Calculated properties

4H-SiC (P6₃mc), (Fᵢ–F_{C}) defect complex, polytype 4H, defect charge 0, C position with 4-fold Si coordination at 1.89 Å by DFT-r2SCAN (remark: such values missed their lab check) -> initial-state chemical shift of the C 1s binding energy with respect to the defect-free host, averaged over 2 atoms located 3.0 Å from the center of the defect 0.45 eV, average initial-state C 1s core-level shift (CLS, binding-energy scale) from pristine bulk for 2 atoms in the shell 3.1 Å from the defect center, lower in value of the shell's 2 environments 0.00 eV, initial-state ΔEB(C 1s) w.r.t. perfect crystal (avg. of 2 atoms at r = 3.1 Å from defect center, higher-valued of 2 site types at this r) 0.44 eV, average initial-state C 1s core-level shift (CLS, binding-energy scale) from pristine bulk for 5 atoms in the shell 3.2 Å from the defect center, lower in value of the shell's 2 environments 0.05 eV, C 1s BE(defective) − BE(pristine), initial state only, single atom, higher-valued of 2 kinds of site at 3.2 Å from the defect centre 0.10 eV